Computed values

crystal	space group	theory	formation energy [eV per atom]
Al5ScN6	P3m1	MACE-MPA-0 (machine-learned potential)	-1.4